## Zr2Si in I4/mcm
DFT (r2SCAN) results
300 K resistivity of 8-nm-wide square nanowires calculated with the r²SCAN functional: 20.0 μΩ-cm